Computed values

Q: What does RPBE give for a regular Si-O bond near the interface of HfO2/SiO2 on Si(110) (1.0 Å into the amorphous SiO2 from interface 1, the upper (110) face of Si against SiO2, total charge 0, reaction: among the atoms of Si-O + H2O, a step that breaks O-H and forms O-H, O-Hf and Si-O) (remark: one path at one site in one model; a more direct path may be much lower; may include a change elsewhere in the stack; not checked against measurements)?
A: The energy of the transition state with respect to the neutral site plus free H2O is 1.65 eV.

Task: estimate the r2SCAN+rVV10 result for an O vacancy near the interface of an amorphous SiO2 layer on a MoS2 monolayer (3.2 Å into the amorphous SiO2 from interface 1, total charge 0, reaction: Si-Si + H2O → Si-OH + H-Si) (remark: one path at one site in one model; an end point may not be fully relaxed; may include a change elsewhere in the stack; not checked against measurements).
Answer: energy of the transition state with respect to the neutral site plus free H2O 0.49 eV and final-state energy relative to the isolated neutral site and gas-phase H2O -1.97 eV

Task: estimate the RPBE result for an O vacancy near the SiO2/Si(001) interface (model 3) (0.9 Å into the Si from interface 1, total charge 0, reaction: Si-Si + H2O → Si-OH + H-Si) (remark: one path at one site in one model; the bonds that change differ from those named; not checked against measurements).
Answer: energy of the transition state with respect to the neutral site plus free H2O 1.07 eV and final-state energy relative to the isolated neutral site and gas-phase H2O -0.19 eV